Computed values

## AlB5N4As2 (Cm), on the lattice of AlB5N4P2
PBEsol results
average nearest-neighbour interatomic distance: 1.523 Å
average first-shell bond length around the As site: 1.961 Å

## GaAlNAs (Pmm2), +3.6% shear strain between [001] and [100]
PBE results
average nearest-neighbour interatomic distance: 2.107 Å
d$_{min}$(N–first shell): 1.968 Å
longest N bond length in the first coordination shell: 2.115 Å

## Co$_2$Mn (P$\bar{3}$m1), under uniaxial strain of +2% in the [1$\bar{1}$00] direction, other dimensions fixed
PBEsol results
average nearest-neighbour interatomic distance: 2.414 Å
d$_{min}$(Co–first shell): 2.414 Å
longest Co bond length in the first coordination shell: 2.498 Å

## rhombohedral NbHfO4 (R-3m), -3% biaxial strain in the (0001) plane, other dimensions held
PBEsol results
average nearest-neighbour interatomic distance: 2.105 Å
d$_{min}$(O–first shell): 2.099 Å
longest O bond length in the first coordination shell: 2.166 Å